InGaZnO₄ quenched into the amorphous state at 3 K ps⁻¹, Zn atom (neighbours O at 1.96, 2.01, 2.07, 2.15 and 2.16 Å; nearest metal Ga at 2.71 Å; 2.9 Å from the defect) at interstitial H (charge +1; as a hydroxyl; nearest metals In at 2.6 Å, Zn at 2.6 Å, In at 2.6 Å, Ga at 2.7 Å and Zn at 2.9 Å) by r2SCAN (remark: not checked against measurements; a learned potential made the glass; includes a lasting rearrangement of the glass; without the cell's charged background, about 0.2 eV higher per unit of positive charge; with the core hole its sign may differ) => initial-state Zn 1s core-level binding energy shift relative to the Zn average in the defect-free film -0.29 eV, initial-state Zn 1s core-level binding energy shift relative to the same atom in the defect-free structure -0.57 eV